Computed values

With r²SCAN, we obtain for a hafnium vacancy in ZrHfO4 in Pc (net spin 1 μB at charge -3 and 0 μB at charge -4) (remark: one charge is never the lowest (negative U); the carrier changes its orbital on the way; the host also self-traps holes; such barriers missed their lab check, and real ones can be far lower) a non-radiative hole-capture barrier by Marcus theory, starting from charge state -4 of 0.01 eV.

Calculations on chlorine in an interstitial position adjacent to substitutional arsenic in diamond cubic Si in Fd-3m (net spin 0 μB at charge +2 and 1 μB at charge +1) with DD-r2SCAN (remark: one charge is never the lowest (negative U); the pair isn't bound at some charges; such barriers missed their lab check, and real ones can be far lower) yield a Marcus barrier for electron capture in charge state +2 of 0.18 eV and a non-radiative hole-capture barrier by Marcus theory, starting from charge state +1 of 0.13 eV.

With HISS, we obtain for an oxygen vacancy adjacent to fluorine replacing oxygen in corundum (Al2O3) (net spin 0 μB at charge +1 and 1 μB at charge 0, in a metastable form at charge +1) (remark: such barriers missed their lab check, and real ones can be far lower) a Marcus barrier for electron capture in charge state +1 of 0.00 eV.

With HSE, we obtain for Tc on Zr's site in monoclinic ZrO2 in P21/c (net spin 1 μB at charge -2 and 2 μB at charge -3) (remark: the spin is unsure; a lower electronic state was found; one charge is never the lowest (negative U); one vibration describes it poorly; the host also self-traps holes; from an extrapolated curve; such barriers missed their lab check, and real ones can be far lower) a non-radiative hole-capture barrier by Marcus theory, starting from charge state -3 of 1.11 eV.

With HSE, we obtain for carbon replacing aluminum in w-AlN (net spin 1 μB at charge +2 and 0 μB at charge +1) (remark: other motions may carry the capture; one vibration describes it poorly; from an extrapolated curve; such barriers missed their lab check, and real ones can be far lower) a Marcus barrier for electron capture in charge state +2 of 1.40 eV.

With HISS, we obtain for hydrogen in an interstitial position adjacent to germanium replacing silicon in beta-Si3N4 (net spin 0 μB at charge +1 and 1 μB at charge 0) (remark: it has rearranged away from the named sites; one charge is never the lowest (negative U); one vibration describes it poorly; from an extrapolated curve; such barriers missed their lab check, and real ones can be far lower) a Marcus barrier for electron capture in charge state +1 of 0.07 eV and a non-radiative hole-capture barrier by Marcus theory, starting from charge state 0 of 0.09 eV.

With HSE, we obtain for Cu on Ti's site in anatase TiO2 in I41/amd (net spin 2 μB at charge -1 and 1 μB at charge -2) (remark: the carrier changes its orbital on the way; such barriers missed their lab check, and real ones can be far lower) a Marcus barrier for electron capture in charge state -1 of 0.25 eV.